Crystal	Space group	Functional	Result
CaIr6In6	Immm	DFT (r2SCAN)	resistivity–mean free path product along the worst axis 25.9 ×10⁻¹⁶ Ω m²
Y2TaPt4Ga3	P-4m2	DFT (r2SCAN)	resistivity–mean free path product along the worst axis 50.0 ×10⁻¹⁶ Ω m²; spin polarisation of the current -3 %
Y11Pt4Ga9	#65	DFT (r2SCAN)	resistivity–mean free path product along the worst axis 43.1 ×10⁻¹⁶ Ω m²
Ce4SnSe3	I4/mmm	r2SCAN+rVV10	resistivity–mean free path product along the worst axis 53.4 ×10⁻¹⁶ Ω m²